Simulation summary

Calculations on substitutional Cs on the Ba site in Ba₄Sb₃ (#220) (1 in 16) with LAK yield an electronic density of states near the Fermi level (within about 0.4 eV) of 0.987 states/eV per atom.